| crystal | system | method | C-I distance in the transition state (breaking bond) [Å] | magnitude of the transition state's imaginary frequency (rigid slab) [cm-1] | net Bader charge on the adsorbate in the transition state [e] | zero-point correction to the forward barrier [eV] |
|---|---|---|---|---|---|---|
| reaction CH$_3$CH$_2$I* → C$_2$H$_5$* + I* on Ru(0001) precovered with 0.6 p-cymene per nm² | 1.59 nm² cell, cymene: p-cymene | rev-vdW-DF2 | 2.63 | 275 | -0.13 | -0.09 |